First-principles data

Calculations on the wet-etch step in which H₃PO₄ in water breaks the Ga-O bond of the Ga₂O₃ cluster model Ga(OH)₂(H₂O)-OGa(OH)₂(H₂O) (3 additional explicit water molecules, 1 M etchant, pathway in which the metal first binds the incoming group) with PBE0-D3(BJ)/SMD//B3LYP-D4 (remark: this method missed its lab check; the metal has fewer neighbors than in many solids, so may react far more easily than its film; the metal may hold too few waters; ωB97M-V's barriers on metals are below measured ones; forms with a further bridge, which can be much lower, were left out) yield a Gibbs energy barrier at 25 °C (largest rise from the reactants or any minimum reached first) of 27.9 kJ/mol and a log10 of the Eyring rate per bond in s⁻¹ (25 °C, 1 mol/L of etchant) of 7.9.
With PBE0-D3(BJ)/SMD//B3LYP-D4, we obtain for the reaction SiHF₂-SiH₃ + OH⁻ (Si-Si cleavage, aqueous, Si cluster model) (1 M etchant, 3 more waters treated explicitly, associative channel) (remark: this method missed its lab check) a Gibbs energy barrier at 25 °C (largest rise from the reactants or any minimum reached first) of 45.0 kJ/mol and a log10 of the Eyring rate per bond in s⁻¹ (25 °C, 1 mol/L of etchant) of 4.9.
Calculations on aqueous-phase silicon–nitrogen bond scission by two HF in silicon nitride modeled as the Si(NH₂)₃-NHSiH₃ cluster (3 additional explicit water molecules, 1 M preassociated etchant, alternative associative pathway, not the lowest path found) with ωB97M-V/SMD//B3LYP-D4 (remark: this method missed its lab check; ωB97M-V's Si-N barriers are far below those from measured etch rates) yield a Gibbs energy barrier at 25 °C (largest rise from the reactants or any minimum reached first) of 46.7 kJ/mol.
With ωB97M-V/C-PCM//B3LYP-D4, we obtain for OH⁻ attack on a Ga(OH)₂(H₂O)-PH₂ cluster representing GaP with Ga–P bond rupture in aqueous medium (1 further explicit water, etchant at 1 mol/L, an alternative to the lowest path found, hydrolysis) (remark: this method missed its lab check; the metal has fewer neighbors than in many solids, so may react far more easily than its film; the metal may hold too few waters; with so few waters the separated reactants lie too high, so the etchant seems too reactive; ωB97M-V's barriers on metals are below measured ones) a Gibbs energy barrier at 25 °C (largest rise from the reactants or any minimum reached first) of 126.7 kJ/mol.
With PBE0-D3(BJ)/SMD//B3LYP-D4, we obtain for Si-H scission by HF (aq., Si(GeH₃)F₂-H cluster for SiGe) (1 M etchant, 3 more waters treated explicitly, associative channel) (remark: this method missed its lab check) a Gibbs energy barrier at 25 °C (largest rise from the reactants or any minimum reached first) of 50.3 kJ/mol and a log10 of the Eyring rate per bond in s⁻¹ (25 °C, 1 mol/L of etchant) of 4.0.
Calculations on H₂PO₄⁻ attack on a Si(OSiH₃)F₂-OSiH₃ cluster representing SiO₂ with Si–O bond rupture in aqueous medium (3 additional explicit water molecules, 1 M etchant, associative mechanism, second alternative to the lowest pathway found) with PBE0-D3(BJ)/SMD//B3LYP-D4 (remark: this method missed its lab check) yield a Gibbs energy barrier at 25 °C (largest rise from the reactants or any minimum reached first) of 47.1 kJ/mol.
Calculations on splitting of Si(CH₃)₃–OSiH₃ (a cluster mimicking low-k organosilica) at the Si–O bond by HF and H₃O⁺ acting together in water (direct mechanism with no adduct intermediate, 3 additional explicit waters, preformed etchant complex at 1 mol/L) with ωB97M-V/SMD//B3LYP-D4 (remark: this method missed its lab check) yield a Gibbs energy barrier at 25 °C (largest rise from the reactants or any minimum reached first) of 79.5 kJ/mol and a log10 of the Eyring rate per bond in s⁻¹ (25 °C, 1 mol/L of preassociated etchant) of -1.1.
Calculations on the attack of HCl(aq) that breaks the Si–N bond of Si(NHSiH₃)₃-NH₂ (a cluster representing silicon nitride) (3 more waters included explicitly, 1 mol dm⁻³ etchant with its components already associated, proceeds associatively) with r2SCAN-D4/SMD//B3LYP-D4 (remark: this method missed its lab check; ωB97M-V's Si-N barriers are far below those from measured etch rates) yield a Gibbs energy barrier at 25 °C (largest rise from the reactants or any minimum reached first) of 62.0 kJ/mol and a log10 of the Eyring rate per bond in s⁻¹ (25 °C, 1 mol/L of preassociated etchant) of 1.9.
With r2SCAN-D4/SMD//B3LYP-D4, we obtain for Si–N bond scission in aqueous Si(OH)₃-NHBH₂, a molecular model of SiBN, by H2O with the aid of H₃PO₄ (3 additional explicit water molecules, 1 M etchant, direct pathway without adduct formation) (remark: this method missed its lab check; ωB97M-V's Si-N barriers are far below those from measured etch rates) a Gibbs energy barrier at 25 °C (largest rise from the reactants or any minimum reached first) of 91.7 kJ/mol and a log10 of the Eyring rate per bond in s⁻¹ (25 °C, 1 mol/L of etchant) of -3.3.
With LC-ωPBE-D3(BJ)/SMD//B3LYP-D4, we obtain for the reaction of HF with Ge(OH)₂F–OSiH₃ (model compound for oxidized SiGe) that cleaves the Ge–O linkage in aqueous solution (3 added explicit waters, c(etchant) = 1 mol/L, associative path instead of the lowest path located) (remark: this method missed its lab check) a Gibbs energy barrier at 25 °C (largest rise from the reactants or any minimum reached first) of 37.3 kJ/mol.
With ωB97M-V/C-PCM//B3LYP-D4, we obtain for the aqueous cleavage of the Si-O bond of Si(OSiH3)2(CH3)-OSiH3 (a cluster model of a low-k organosilicate) by HF2⁻ with NH4⁺ (3 further explicit waters, etchant at 1 mol/L, its parts already together, associative path) (remark: this method missed its lab check) a Gibbs energy barrier at 25 °C (largest rise from the reactants or any minimum reached first) of 73.1 kJ/mol and a log10 of the Eyring rate per bond in s⁻¹ (25 °C, 1 mol/L of preassociated etchant) of 0.0.
With r2SCAN-D4/SMD//B3LYP-D4, we obtain for SiO₂ etching by aqueous HF₂⁻ plus NH₄⁺ (cluster Si(OSiH₃)(OH)₂-OSiH₃, Si-O bond broken) (3 more waters included explicitly, 1 mol dm⁻³ etchant with its components already associated, proceeds associatively) (remark: this method missed its lab check) a Gibbs energy barrier at 25 °C (largest rise from the reactants or any minimum reached first) of 49.0 kJ/mol and a log10 of the Eyring rate per bond in s⁻¹ (25 °C, 1 mol/L of preassociated etchant) of 4.2.
With LC-ωPBE-D3(BJ)/SMD//B3LYP-D4, we obtain for the aqueous cleavage of the Ge-Si bond of GeH(GeH3)(SiH3)-SiH3 (a cluster model of SiGe) by OH⁻ (3 further explicit waters, etchant at 1 mol/L, direct path with no adduct) (remark: this method missed its lab check; ωB97M-V's barriers for Ge and SiGe are far above those from measured etch rates) a Gibbs energy barrier at 25 °C (largest rise from the reactants or any minimum reached first) of 143.0 kJ/mol and a log10 of the Eyring rate per bond in s⁻¹ (25 °C, 1 mol/L of etchant) of -12.3.
Calculations on the aqueous cleavage of the Si-O bond of SiF2-O in the ring SiF2O(SiH2O)3 (a cluster model of SiO2) by water (3 further explicit waters, in pure water, an alternative to the lowest path found, associative path) with ωB97M-V/SMD//B3LYP-D4 (remark: this method missed its lab check) yield a Gibbs energy barrier at 25 °C (largest rise from the reactants or any minimum reached first) of 46.6 kJ/mol.
With ωB97M-V/SMD//B3LYP-D4, we obtain for In–P hydrolysis (cluster: In(OH)₂(H₂O)-PH₂, model for: InP, reagent and solvent: water) (hydrolysis pathway, in pure water, 2 extra water molecules treated explicitly) (remark: this method missed its lab check; the metal has fewer neighbors than in many solids, so may react far more easily than its film; the metal may hold too few waters; ωB97M-V's barriers on metals are below measured ones) a Gibbs energy barrier at 25 °C (largest rise from the reactants or any minimum reached first) of 95.0 kJ/mol and a log10 of the Eyring rate per bond in s⁻¹ (25 °C, in pure water) of -3.9.
Calculations on OH⁻ attack on a Si(OH)₃-OSi(OH)₃ cluster representing SiO₂ with Si–O bond rupture in aqueous medium (1 M etchant, 6 more waters treated explicitly, associative channel) with ωB97M-V/SMD//B3LYP-D4 (remark: this method missed its lab check) yield a Gibbs energy barrier at 25 °C (largest rise from the reactants or any minimum reached first) of 58.3 kJ/mol, a log10 of the Eyring rate per bond in s⁻¹ (25 °C, 1 mol/L of etchant) of 2.6 and a log10 of the second-order Eyring rate constant per bond in L mol⁻¹ s⁻¹ (25 °C, dilute limit) of 9.3.